We ran Meep, on r2SCAN on Bi3Ni2 (R-3c) and found that its contrast of the reticle's dense line/space pattern is 93.3 % and its reticle-induced offset in best focus between two pitches is 14.2 nm.